crystal & symmetry & system & theory & remark & result \\
\hline
In3PAsSb & P-4m2 & - & r²SCAN0 & - & calculated max. energy gap near E_F 1.054 eV; calculated highest occupied to lowest unoccupied eigenvalue gap 1.054 eV \\
NiCu3 & Pmmn & (001) surface, 8.6 Å film & r2SCAN meta-GGA & - & electronic density of states near the Fermi level (within about 0.2 eV) 0.446 states/eV per atom \\
Sr2HfS4(100) & #55 & 18.2 Å thick & DFT (PBEsol) & - & ionization energy 5.0 eV \\
SnAs & #107 & neutral As-on-Sn antisite, supercell of 32 atoms & DFT (PBEsol) & - & electronic density of states near the Fermi level (within about 0.4 eV) 0.328 states/eV per atom \\
NaAcPb2Se2S2 & #44 & - & DFT (PBEsol) & - & cell volume per atom 27 Å³ per atom \\
InGa5P6 & #115 & neutral In-on-P antisite (site 1 of 3), supercell of 24 atoms & HSE06 hybrid DFT & - & calculated max. energy gap near E_F 0.538 eV; calculated highest occupied to lowest unoccupied eigenvalue gap 0.000 eV \\
MgZrSi2O7 & #5 & neutral vacant Si site, supercell of 33 atoms & r2SCAN meta-GGA & - & net μ_spin per cell 4 Bohr magnetons; max. atomic spin moment m_s 0.749 Bohr magnetons \\
CoNi4 & I4/m & (100) surface, 8.2 Å film & HISS & - & calculated band gap E_g 0.0 eV \\
Mg12AuIn3 & #123 & - & DFT-LDA & - & electronic density of states near the Fermi level (within about 0.4 eV) 0.431 states/eV per atom \\
Rb2K4SbBi & #187 & substitutional Sr impurity at the Rb site (next to 3 Bi and 6 K), 25% Sr substitution & SCAN & - & net μ_spin per cell 0.920 Bohr magnetons; max. atomic spin moment m_s 0.079 Bohr magnetons \\
WSnS3Te(110) & #44 & 10.5 Å thick & r2SCAN meta-GGA & - & average distance from each atom to its closest neighbor 2.418 Å; film thickness measured between the outermost atomic centers 8.736 Å; smallest interatomic separation 2.250 Å \\
SiSn(001) & #199 & 10.7 Å thick hydrogen-passivated film & DFT (PBEsol) & - & workfunction 4.1 eV \\
Sc4Cu5Ag & #38 & - & MACE-MPA-0 (machine-learned potential) & - & E_form -0.2 eV per atom \\
Sc2S2BrI & #25 & substitutional Te impurity at the Br site, sublattice concentration 1/4 & DFT-LDA & - & net μ_spin per cell 1 Bohr magnetons; max. atomic spin moment m_s 0.357 Bohr magnetons \\
NaPSe3 & #2 & neutral vacant Se site (site 1 of 3), 30 atoms per supercell, pure elements as reference & HSE06 hybrid DFT & doubtful: it includes the strain energy of another functional's geometry & defect formation enthalpy ΔH_f 1.0 eV \\
TaW3MoN5 & #156 & substitutional O impurity at the N site (site 1 of 5), sublattice concentration 1/20 & HSE06 hybrid DFT & - & electronic density of states near the Fermi level (within about 0.4 eV) 0.298 states/eV per atom \\
Sr2MoAlO6 & Fm-3m & Nb substituting for Mo, 1 in 4 & PBEsol+DMFT & - & largest paramagnetic-state d-shell local moment at long times 0.737 Bohr magnetons; largest instantaneous d-electron local moment 1.662 Bohr magnetons \\
Nb3VN4(11-20) & #156 & 6.2 Å thick & HSE12+SOC & - & calculated smallest direct gap 0.729 eV \\
WV3Se8 & Cm & sheet, 2 layers & r²SCAN+D3(BJ) & - & electronic density of states near the Fermi level (within about 0.2 eV) 0.155 states/eV per atom; max. atomic spin moment m_s 1.167 Bohr magnetons \\
ScZnIn2 & #63 & - & DFT (PBEsol) & - & electronic density of states near the Fermi level (within about 0.2 eV) 0.369 states/eV per atom; arithmetic mean of the Voigt and Reuss shear moduli 33.71 GPa; Young's modulus (Voigt–Reuss–Hill average) 87.83 GPa; Poisson's ratio ν_H in the Hill approximation 0.303; polycrystalline longitudinal elastic wave velocity v_l 4.100 km s⁻¹; polycrystalline transverse sound velocity 2.181 km s⁻¹ \\
Sc2Ru3Al(010) & #65 & 13.1 Å thick & vdW-DF3-opt2 & - & workfunction 4.4 eV \\
anti-NiAs-type NbN & - & - & v2-sregTM & - & electronic density of states near the Fermi level (within about 0.4 eV) 0.313 states/eV per atom \\
GaSiGe2C3N & #6 & - & HSE06 hybrid DFT & - & average distance between Si and its 4 nearest neighbours 1.896 Å; average distance between Ge and its 4 nearest neighbours 1.946 Å \\
In6Al2P5As3 & #1 & neutral vacant In site (site 2 of 6), 32 atoms per supercell, pure elements as reference & r²SCAN+D4 & doubtful: it includes the strain energy of another functional's geometry & defect formation enthalpy ΔH_f 4.4 eV \\